Within DFT (r2SCAN), C at an interstitial site in monoclinic HfO2 (total spin moment of 1 μB in the +3 charge state and 0 μB in the +2 charge state, with a metastable structure in the +2 charge state) (remark: one charge is never the lowest (negative U); such values missed their lab check) is found to have an energy released on relaxing charge state +3 from the equilibrium geometry of charge state +2 to its own of 1.76 eV, a Huang–Rhys factor S for relaxation in charge state +3 from the geometry of charge state +2 of 45, an effective mode energy in charge state +3, one-dimensional +3/+2 configuration coordinate of 36 meV, an energy released on relaxing charge state +2 from the equilibrium geometry of charge state +3 to its own of 1.77 eV, a Huang–Rhys factor S for relaxation in charge state +2 from the geometry of charge state +3 of 42 and an effective mode energy in charge state +2, one-dimensional +3/+2 configuration coordinate of 39 meV.